| Compound | Space group | Method | Plasma energy [eV] | Square root of the mean-square Fermi velocity [×10⁵ m/s] | Product of resistivity and mean free path [×10⁻¹⁶ Ω m²] | Lowest free-carrier plasma energy [eV] | Drude plasma energy (maximum over directions) [eV] | ρλ product along the best axis [×10⁻¹⁶ Ω m²] |
|---|---|---|---|---|---|---|---|---|
| CuZn15 | P-6m2, No. 187 | r2SCAN | 7.30 | 12.6 | 12.6 | 6.90 | 8.03 | 10.5 |
| Bi2InO6Sr | R3, No. 146 | r2SCAN | 0.91 | 1.88 | 119 | 0.82 | 1.06 | 96.4 |